Within r2SCAN, an O atom (bonded to 3 Ga and 1 Zn; to 2 Ga and 1 Zn without the defect; 2.44 Å from the defect) at an O vacancy holding two H (charge 0; as two H on metals; the missing O was bonded to 2 Ga and 1 Zn; nearest metals Ga at 1.8 Å, Ga at 1.9 Å, Zn at 2.4 Å, Zn at 2.6 Å and Ga at 3.4 Å) in amorphous Ga-Zn-O with Ga:Zn = 1:1 (remark: not checked against measurements; a learned potential made the glass; includes a lasting rearrangement of the glass; with the core hole its sign may differ) is found to have an initial-state contribution to the O 1s binding energy shift from the average over O atoms in the defect-free film of 0.39 eV and an O 1s binding energy shift without final-state effects, relative to the same atom in the absence of the defect of 0.49 eV.
Pbcn-phase Hf₀.₅Zr₀.₅O₂ with Ba and W substituting 6.25% and 6.25% of the cations, respectively (σ = 0, single SQS configuration, Hf₁₄Zr₁₄Ba₂W₂O₆₄) was studied in HSE06 on r2SCAN+rVV10 geometries (remark: not checked against measurements), where its energy relative to the polar orthorhombic Pca2_1 phase equals -20.2 meV per formula unit.
The Fᵢ-Al_Si associate in 4H-carborundum (at the h site of Si, total magnetic moment 1 μ_B for q = -1 and 0 μ_B for q = -2) was studied in HSE06 (remark: one charge is never the lowest (negative U); the pair isn't bound at some charges; from an extrapolated curve; such barriers missed their lab check, and real ones can be far lower), where its Marcus barrier for electron capture in charge state -1 equals 0.38 eV, its classical h⁺ capture barrier (CCD curve crossing, q_initial = -2) equals 0.12 eV and its nonradiative hole capture barrier in the Marcus approximation, charge state -2 before capture equals 0.01 eV.
Within r2SCAN+rVV10//rev-vdW-DF2, SiIN(C(CH₃)(NCH(CH₃)₂))(CH(CH₃)₂) adsorbed at the CoSi₂(110) facet with mixed cobalt and silicon termination (remark: the same calculation in rev-vdW-DF2 missed its lab check) is found to have a formation energy relative to CH₄(g), NH₃(g), SiH₄(g), HI(g) and H₂(g) of 4.61 eV.
The point defect Fᵢ in cubic NbC (niobium(IV) carbide) (space group Fm3̄m) (other low-energy position, F in place of a host C pushed off-site, F neighbors Nb ×6 and C ×4, F offset 0.42 Å from the nearest regular C lattice site) was studied in r2SCAN (remark: rough, from a coarse k-mesh), where its relaxation volume equals 12.8 Å3.
Within LAK on r2SCAN geometries, an O atom (bonded to 2 In and 2 Zn at 2.00 to 2.22 Å) (the lower in coupling of 2 such) in amorphous In-Zn-O with In:Zn = 1:2 (melt-quench model no. 7, without defects) (remark: such values missed their lab check; a learned potential made the glass) is found to have a ¹⁷O QCC (C_Q) of -2.61 MHz.
Within TASK, an interfacial N dangling bond backed by three Ga, with F added, in SiO₂ on the polar faces of GaN (in the GaN, 1.1 Å away from interface 2 with SiO₂, nitrogen face (0001̄)) (remark: one site in one model; one charge is only metastable; a lower structure may be missing; the carrier is trapped on other atoms nearby; the same calculation in HSE06 missed its lab check) is found to have an ε(+2/+1) − E_VBM, GaN of -1.35 eV.
initially bare Si0.5Ge0.5(100), with buckled dimers (p(2×2)), after adsorbing 9.8 H per nm² (1.23 nm² cell) was studied in r2SCAN+rVV10 (remark: a rebuilt layer, which a real surface needn't reach; from a provisional projection; one random arrangement of the alloy), where its mean H-Si ICOHP for added H bonded to 1 Si equals -6.07 eV and its mean H-Si bond order (ICOBI) for added H bonded to 1 Si equals 0.94.
Within HSE06 (partly with r2SCAN force constants) + T-matrix and Boltzmann transport, Cr on In's site in zinc-blende InP (space group F-43m) (neutral, 3 unpaired electrons, 1e20 defects/cm³) (remark: the same calculation in r2SCAN missed its lab check; leaves out scattering by the defect's spin or reorientation; rough, as its electronic state depends on the k-points; rough, as an atom is too loosely held to be harmonic) is found to have a 300 K lattice thermal conductivity with phonon MFPs boundary-limited to 20 nm of 3.52 W/(m K), a 300 K lattice thermal conductivity with phonon MFPs boundary-limited to 100 nm of 6.56 W/(m K) and a 300 K lattice thermal conductivity with phonon MFPs boundary-limited to 1000 nm of 9.05 W/(m K).
The band of the O-H stretch of hydrogen-bonded OH bonded to Hf and two La (one mode per cell) at the reacting site after the step O-H* + HfCl4 → O-HfCl3* + HCl on hydroxylated hexagonal La₂O₃(0001) surface with 10.0 OH/nm² (1.2 nm² per periodic cell) was studied in rev-vdW-DF2 (remark: such values missed their lab check in r2SCAN+rVV10; one of several forms of this termination; the product may have lower forms), where its harmonic frequency equals 3434 cm⁻¹.
The recoil ejection of HfS from the surface of reconstruction of clean monoclinic HfO₂(001) in which S was then put in place of O at 11.4 per nm² (collective outward-normal kick to HfS including bridging ligands, 2 Hf-O, 4 Hf-S and 2 S-Hf surface bonds, Hf 1.36 Å below the highest atom, 1.06 nm² cell, 0 K) was studied in r2SCAN molecular dynamics (remark: not checked against measurements; it probably has to squeeze past another atom; a weaker kick sends it skimming sideways, and might free it in the end; the threshold for a recoil of one of its atoms alone could be quite different), where its threshold recoil energy Eth equals 19.0 eV and its threshold recoil energy normalized to the frozen-atom removal energy equals 1.22.
Within r2SCAN molecular dynamics, one impact of a neutral 50 eV Ar atom on rearranged form of amorphous Si3N4 with F and NH (incident at 75° from the normal, on a line that passes 0.80 Å from H 0.7 Å above the top and 1.53 Å from N at the top, slab at 0 K, depths below the host's highest atom, negative above it) (remark: one trajectory, not a mean; a learned potential made the glass) is found to have an Ek(slab) after 27.3 fs of 3.71 eV, an Ek(slab) after 31.9 fs of 5.37 eV, an Ek(slab) after 41.2 fs of 4.85 eV, an Ek(slab) after 54.8 fs of 6.40 eV, an Ek(slab) after 67.2 fs of 15.50 eV and an Ek(slab) after 78.4 fs of 14.04 eV.
the gas-phase abstraction Pt(MeCp)(CH3)3 + Br → Pt(cyclo[C(CH2)CHCHCHCH])(CH3)3 + HBr was studied in PW6B95-D3(BJ)//ωB97X-D3(BJ) (remark: the same calculation in ωB97M-V missed its lab check on activation energies; the saddle lies below the separated products), where its ΔH‡(298 K) relative to separated reactants on the doublet surface equals -2.6 kJ/mol.
Within rev-vdW-DF2, SiH(CH₃)₃* dissociation into SiH(CH₃)₂* and CH₃* on F-precovered Ru(0001) (11.8 F/nm²) (slab cell with a surface area of 1.02 nm²) (remark: this method missed its lab check on clean surfaces' barriers; only an estimate, as no saddle converged; the clean surface's value is doubtful) is found to have a ΔETS relative to the clean surface (gas-phase reference for both) of 0.63 eV.
A Ga atom (bonded to 4 O; 3.70 Å from the defect) at an O vacancy (charge +2; the missing O was bonded to 2 In and 1 Ga; nearest metals Ga at 2.1 Å, In at 2.2 Å, In at 2.4 Å, Ga at 2.9 Å and Ga at 3.4 Å) in amorphous In-Ga oxide (In:Ga = 1:2) was studied in LAK on r2SCAN geometries (remark: such values missed their lab check; a learned potential made the glass; the sign means little, as η is near 1), where its gallium-71 quadrupolar coupling C_Q equals -15.3 MHz.
The point defect Rh_C in cubic diamond (carbon) (spin magnetic moments of 1 and 0 μB in charge states 0 and -1, respectively) was studied in r2SCAN (remark: the spin is unsure; such energies were too low in their lab check), where its vertical photoluminescence energy for electron capture at charge 0 equals 0.36 eV, its E_opt (vertical), electron photoionization to the conduction band from charge -1 equals 0.88 eV, its vertical luminescence energy for valence-band hole capture, initial defect charge -1 equals 3.48 eV and its vertical hole photoionization energy of the defect in charge state 0 equals 4.00 eV.
Y on Zr's site next to a vacancy of O in monoclinic ZrO2 (space group P21/c) (in its lowest form at each charge) was studied in DD-r2SCAN (remark: not checked against measurements), where its relaxation volume ΔV_rel of the 0 charge state equals 4.6 Å3.
Within DD-RSH-CAM, Au on Ga's site in GaAl7N8 (space group Cm) (an ordered alloy) is found to have a d_min(Au–N), q = +4 of 2.04 Å, an off-centre displacement of the Au atom at charge +4 of 0.65 Å, a d_min(Au–N), q = +1 of 2.13 Å, an off-centre displacement of the Au atom at charge +1 of 0.01 Å, a d_min(Au–N), q = 0 of 2.13 Å and an off-centre displacement of the Au atom at charge 0 of 0.11 Å.
The band of the symmetric Mo-C stretch of CH2 bonded to three Mo (mixed with the rock of CH2 bonded to three Mo; 2 modes per cell) at the reacting site after the step Me* → CH2* + H* (earlier: Me is adsorbed alone) on pristine Mo(110) (1.1 nm² per periodic cell) was studied in r2SCAN+rVV10 (remark: not checked against measurements; the product may have lower forms), where its IR band intensity per simulation cell (electric field along the surface normal) equals 1.1 km/mol.
The Oᵢ-Hf_Ga associate in beta-gallia (charge 0, spin 1/2, on the Ga site with 6 O at a mean 2.00 Å, about C1 symmetry, nucleus: O with 3 Ga at 1.81 to 1.96 Å, 4.41 Å from the atom with the most spin) was studied in r2SCAN on HSE06 geometries (remark: this charge is never the stable one), where its ¹⁷O quadrupolar coupling constant CQ equals 6.28 MHz and its spin-up minus spin-down electron count in the atom's Voronoi cell equals 0.031 electrons.
An H atom (of a hydroxyl; nearest O at 0.999 and 1.66 Å; its O has Zn at 1.94 Å (which has 4 O), In at 2.06 Å (6 O)) at interstitial H (charge +1; as a hydroxyl; nearest metals Zn at 2.3 Å, Zn at 2.5 Å, In at 2.6 Å, In at 2.9 Å and Zn at 2.9 Å) in amorphous In-Zn-O with In:Zn = 1:3 was studied in LAK on r2SCAN geometries (remark: such values missed their lab check, which had only other elements; a learned potential made the glass; includes a lasting rearrangement of the glass), where its quadrupolar coupling C_Q(²H) equals 0.191 MHz and its quadrupolar asymmetry equals 0.09.
Within r2SCAN, an O atom (bonded to 2 Ga; to 2 Ga and 1 Zn without the defect; 3.51 Å from the defect) at an O vacancy (charge +2; the missing O was bonded to 1 In, 1 Ga and 2 Zn; nearest metals Zn at 1.5 Å, Ga at 2.3 Å, In at 2.4 Å, Ga at 3.2 Å and Zn at 3.3 Å) in amorphous InGaZnO4 of low density (5.53 g/cm³) (remark: such values missed their lab check; a learned potential made the glass) is found to have a ¹⁷O QCC (C_Q) of 4.63 MHz and a quadrupolar asymmetry of 0.75.
An O atom (neighbours Zn at 1.86 Å (which has 3 O), In at 2.15 Å (6 O), In at 2.17 Å (6 O), In at 2.31 Å (5 O); 2.54 Å from the defect) at an O vacancy (charge 0; the missing O was bonded to 2 In, 1 Ga and 1 Zn; nearest metals Ga at 1.7 Å, In at 2.1 Å, In at 2.4 Å, Zn at 2.7 Å and Zn at 2.9 Å) in a-InGaZnO (In:Ga:Zn = 2:1:3) (convolved with a 1 eV broadening function, energies calibrated on the observed peak of ZnO) was studied in r2SCAN with a full core hole (remark: such values missed their lab check; a learned potential made the glass; it may ionize in a larger cell), where its rising-edge energy at 0.25 Mb in the O K-edge absorption spectrum equals 531.72 eV, its absorption-weighted mean photon energy ⟨E⟩ at the O K edge from 528 to 548 eV equals 538.60 eV, its O K-edge XAS peak position (1st of 3 peaks) equals 534.1 eV, its O K-edge absorption peak energy (2nd of 3 peaks) equals 536.9 eV and its E_peak (O K-edge absorption, peak 3 of 3) equals 541.6 eV.
An O atom (bonded to 2 In, 1 Ga and 1 Zn; 2.74 Å from the defect) at an O vacancy with one H 2.9 Å away (charge -1; as H on metal; the missing O was bonded to 2 In, 1 Ga and 1 Zn; the metals nearest to the vacant site are Ga at 1.6 Å, In at 1.9 Å, Zn at 2.3 Å, In at 2.3 Å and Zn at 3.0 Å) in amorphous In-Ga-Zn oxide (In:Ga:Zn = 2:1:1) was studied in LAK on r2SCAN geometries (remark: such values missed their lab check; a learned potential made the glass; it may ionize in a larger cell; metals trap two of the electrons, and in HSE06 such forms are almost never as stable as charge +1), where its ¹⁷O QCC (C_Q) equals -3.12 MHz.